Compound & Case & Functional & Remark & κ$_{L}$ at room temperature with 1 × 10²¹ defects/cm³ [W m⁻¹ K⁻¹] \\
\hline
4H-SiC & Ge-for-C substitution (GeC), 4H, C(h) site, neutral defect, directionally averaged & HSE06 (partly with r2SCAN force constants) + T-matrix and Boltzmann transport & the same calculation in r2SCAN missed its lab check; rough, as it's largely extrapolated to long waves & 74.5 \\